First-principles data

Crystal & Symmetry & Functional & Bulk modulus K [GPa] & experiment \\
\hline
cubic Sr2VReS6 & Fm-3m & DFT-PBEsol & 91 & - \\
cubic PbHfO$_{3}$ & Pm$\bar{3}$m & r2SCAN+SOC & 185 & PbHfO3 (orthorhombic perovskite, Pbam): bulk modulus = 142 GPa \\
ordered Ga$_{0.8}$Al$_{0.2}$P & R3m & SevenNet-0+D3(BJ) (machine-learned potential) & 80 & - \\
Y$_{4}$PTe$_{3}$ & Pm$\bar{3}$m & optB88-vdW & 70 & - \\